{"formula": "AuAsO4", "sg": "C2/c", "case": "electrons", "xc": "HSE06 + spin-orbit coupling", "S (300 K, doping 1e+18 cm⁻³) [uV/K]": -700, "S (300 K, doping 1e+19 cm⁻³) [uV/K]": -502, "S (300 K, doping 1e+20 cm⁻³) [uV/K]": -310, "S (300 K, doping 1e+21 cm⁻³) [uV/K]": -150}
{"formula": "MgSb2Te4", "sg": "R-3m", "case": "holes", "xc": "r²SCAN + spin-orbit coupling", "remark": "The undoped crystal's own electrons and holes change the coefficient by 10 μV/K or more up to 10¹⁸ per cm³ at 600 K and up to 10¹⁹ at 900 K, and the second set's often at heavier doping and lower temperature too. Those values, of which some even have their sign reversed, hang on the gap, and on giving electrons and holes the same relaxation time. r2SCAN usually makes a gap too narrow. HSE06 gives these bands a gap of 0.48 eV", "S (300 K, doping 1e+18 cm⁻³) [uV/K]": 338, "S (300 K, doping 1e+19 cm⁻³) [uV/K]": 168, "S (300 K, doping 1e+20 cm⁻³) [uV/K]": 70, "S (300 K, doping 1e+21 cm⁻³) [uV/K]": 67}
{"formula": "Ga2GeO4", "sg": "Ama2, No. 40", "case": "conduction-band electrons", "xc": "r²SCAN + spin-orbit coupling", "S (300 K, doping 1e+18 cm⁻³) [uV/K]": -607, "S (300 K, doping 1e+19 cm⁻³) [uV/K]": -412, "S (300 K, doping 1e+20 cm⁻³) [uV/K]": -235, "S (300 K, doping 1e+21 cm⁻³) [uV/K]": -114}
{"formula": "SnCaF6", "sg": "R-3, No. 148", "case": "hole-type charge carriers", "xc": "HSE06 + spin-orbit coupling", "remark": "The holes are so heavy that they may hop rather than move in bands, which the calculation assumes", "S (300 K, doping 1e+18 cm⁻³) [uV/K]": 873, "S (300 K, doping 1e+19 cm⁻³) [uV/K]": 675, "S (300 K, doping 1e+20 cm⁻³) [uV/K]": 477, "S (300 K, doping 1e+21 cm⁻³) [uV/K]": 280}
{"formula": "ordered Hg0.2Cd0.8Se", "sg": "R3m, No. 160", "case": "hole-type charge carriers", "xc": "r²SCAN + spin-orbit coupling", "remark": "The undoped crystal's own electrons and holes change the coefficient by 10 μV/K or more up to 10¹⁸ per cm³ at 600 K and up to 10¹⁹ at 900 K, and the second set's often at heavier doping and lower temperature too. Those values, of which some even have their sign reversed, hang on the gap, and on giving electrons and holes the same relaxation time. r2SCAN usually makes a gap too narrow. HSE06 gives these bands a gap of 0.86 eV", "S (300 K, doping 1e+18 cm⁻³) [uV/K]": 440, "S (300 K, doping 1e+19 cm⁻³) [uV/K]": 250, "S (300 K, doping 1e+20 cm⁻³) [uV/K]": 103, "S (300 K, doping 1e+21 cm⁻³) [uV/K]": 41}
{"formula": "Mo3InTe3", "sg": "P63/m, No. 176", "case": "conduction-band electrons", "xc": "r²SCAN + spin-orbit coupling", "remark": "The undoped crystal's own electrons and holes change the coefficient by 10 μV/K or more up to 10²⁰ per cm³ at 300 K, up to 10²¹ at 600 K and up to 10²¹ at 900 K, and the second set's often at heavier doping and lower temperature too. Those values, of which some even have their sign reversed, hang on the overlap, and on giving electrons and holes the same relaxation time. r2SCAN can close a real gap", "S (300 K, doping 1e+18 cm⁻³) [uV/K]": 22, "S (300 K, doping 1e+19 cm⁻³) [uV/K]": 20, "S (300 K, doping 1e+20 cm⁻³) [uV/K]": -17, "S (300 K, doping 1e+21 cm⁻³) [uV/K]": -2}
{"formula": "BeMgTe2", "sg": "I-42d, No. 122", "case": "hole-type charge carriers", "xc": "r²SCAN + spin-orbit coupling", "S (300 K, doping 1e+18 cm⁻³) [uV/K]": 481, "S (300 K, doping 1e+19 cm⁻³) [uV/K]": 290, "S (300 K, doping 1e+20 cm⁻³) [uV/K]": 128, "S (300 K, doping 1e+21 cm⁻³) [uV/K]": 38}
{"formula": "AlRb3O3", "sg": "C2/m, No. 12", "case": "conduction-band electrons", "xc": "HSE06 + spin-orbit coupling", "S (300 K, doping 1e+18 cm⁻³) [uV/K]": -374, "S (300 K, doping 1e+19 cm⁻³) [uV/K]": -186, "S (300 K, doping 1e+20 cm⁻³) [uV/K]": -55}
{"formula": "carbon", "sg": "R-3m, No. 166", "case": "conduction-band electrons", "xc": "HSE06 + spin-orbit coupling", "S (300 K, doping 1e+18 cm⁻³) [uV/K]": -6, "S (300 K, doping 1e+19 cm⁻³) [uV/K]": -17, "S (300 K, doping 1e+20 cm⁻³) [uV/K]": -47}
{"formula": "CdGeN2", "sg": "I-42d", "case": "holes", "xc": "HSE06 + spin-orbit coupling", "S (300 K, doping 1e+18 cm⁻³) [uV/K]": 634, "S (300 K, doping 1e+19 cm⁻³) [uV/K]": 441, "S (300 K, doping 1e+20 cm⁻³) [uV/K]": 275, "S (300 K, doping 1e+21 cm⁻³) [uV/K]": 152}
{"formula": "BaZn2Sb2", "sg": "Pnma", "case": "holes", "xc": "HSE06 + spin-orbit coupling", "S (300 K, doping 1e+18 cm⁻³) [uV/K]": -12, "S (300 K, doping 1e+19 cm⁻³) [uV/K]": 121, "S (300 K, doping 1e+20 cm⁻³) [uV/K]": 57}
{"formula": "monoclinic lithium carbonate", "case": "conduction-band electrons", "xc": "r²SCAN + spin-orbit coupling", "S (300 K, doping 1e+18 cm⁻³) [uV/K]": -622, "S (300 K, doping 1e+19 cm⁻³) [uV/K]": -424, "S (300 K, doping 1e+20 cm⁻³) [uV/K]": -228, "S (300 K, doping 1e+21 cm⁻³) [uV/K]": -67}